First-principles data

LiGaRh<sub>4</sub>O<sub>8</sub> in F-43m by r2SCAN → electronic permittivity by r2SCAN 6.58
caesium silver antimony chloride double perovskite by r2SCAN → electronic permittivity by r2SCAN 4.22
thallous fluoride in Fm-3m by r2SCAN → electronic permittivity by r2SCAN 4.39
RbAsSe<sub>2</sub> in Cc by r2SCAN → electronic permittivity by r2SCAN 4.84
K<sub>2</sub>OsNCl<sub>5</sub> in Pnma by r2SCAN → electronic permittivity by r2SCAN 3.20
Hg<sub>3</sub>S<sub>2</sub>F<sub>2</sub> in I2<sub>1</sub>3 by r2SCAN → electronic permittivity by r2SCAN 5.47
molybdenum dioxydifluoride in Cc by r2SCAN → electronic permittivity by r2SCAN 3.02
K<sub>2</sub>SrZrF<sub>8</sub> in I4/mmm by r2SCAN → electronic permittivity by r2SCAN 2.18
AcBr<sub>2</sub>Cl in Cmcm by r2SCAN → electronic permittivity by r2SCAN 3.61
Na<sub>3</sub>Ga<sub>5</sub>S<sub>6</sub> in C2/m by r2SCAN → electronic permittivity by r2SCAN 5.43
MgGa2Te4 in P-42m by r2SCAN → electronic permittivity by r2SCAN 7.93
Sr3ZnTa2O9 in P-3m1 by r2SCAN → electronic permittivity by r2SCAN 4.21